TiCoCuIn [F-43m] was studied in r2SCAN, where its bulk elastic modulus equals 137 GPa.
SrAuO2 [Pmma] was studied in r2SCAN, where its ε″ (interband, 0.5 eV) equals 0.50, its ε″ (interband, 0.75 eV) equals 0.05, its ε″ (interband, 1 eV) equals 0.00, its ε″ (interband, 1.25 eV) equals 0.00, its ε″ (interband, 1.5 eV) equals 0.08 and its ε″ (interband, 2 eV) equals 0.77.
TaWMoCr [F-43m] was studied in r2SCAN, where its optical reflectivity R at 450 nm equals 59 %, its optical reflectivity R at 550 nm equals 54 %, its optical reflectivity R at 633 nm equals 55 % and its optical reflectivity R at 650 nm equals 56 %.
NbFeRuSn [F-43m] was studied in r2SCAN, where its Nb 4d PDOS per atom integrated over occupied states equals 4.2, its normalized first moment of the occupied Nb 4d projected density of states about E_F equals -2.94 eV, its Fe 3d PDOS per atom integrated over occupied states equals 6.9, its normalized first moment of the occupied Fe 3d projected density of states about E_F equals -2.20 eV, its Ru 4d PDOS per atom integrated over occupied states equals 7.5 and its normalized first moment of the occupied Ru 4d projected density of states about E_F equals -2.74 eV.